[r2SCAN+rVV10] orthorhombic BiIn2O2F5 (Pnma): average volume per atom = 12.9 Å3/atom